Formula  Symmetry  Case  Method  Remark  Result
ordered W0.5Mo0.5  Cmm2  -  EAM (force field)  -  volume 15.8 Å³/atom
NaBiSe2 (sodium bismuth selenide)  R-3m  -  DFT (PBEsol)  -  bulk modulus 38 GPa
Hf2TiSiO8  Cmm2  +1% biaxial strain in the (100) plane  DFT (PBE)  -  longest distance from Si to its first shell of neighbours 1.948 Å; strain normal to the (100) plane -0.331 %
BiSc3N4 (bismuth scandium nitride)  C2/m  -  DFT (PBEsol)  without LO-TO splitting  highest zone-center phonon frequency 582 cm-1